When MgPd5 in C2/m is calculated with DFT-r2SCAN, the interband part of Im ε(ω) at a photon energy of 0.5 eV is 83, the interband part of Im ε(ω) at a photon energy of 0.75 eV is 51, the interband part of Im ε(ω) at a photon energy of 1 eV is 38, the interband part of Im ε(ω) at a photon energy of 1.25 eV is 29, the interband part of Im ε(ω) at a photon energy of 1.5 eV is 24 and the interband part of Im ε(ω) at a photon energy of 2 eV is 17.